Calculated properties

DFT-PBE gives TaBaSbO6(11-20) in P312, trigonal (8.1 Å film) a calculated energy gap of 2.4 eV.